Calculated properties

Within DFT (LDA), GaB5P6 (P3m1) is found to have an electronic density of states near the Fermi level (within about 0.4 eV) of 0.094 states/eV per atom.

cobalt palladium silicide (Co2PdSi2) (No. 127) was studied in r2SCAN+SOC, where its electronic density of states near the Fermi level (within about 0.4 eV) equals 0.513 states/eV per atom.

Within hybrid DFT (HSE06), intermetallic ZrTi4Co (No. 123) is found to have a computed band gap of 0.00 eV.

Within hybrid DFT (HSE06), beryllium zinc tin arsenide (BeZnSn2As4) (No. 82) is found to have an average volume per atom of 23.7 Å^3/atom.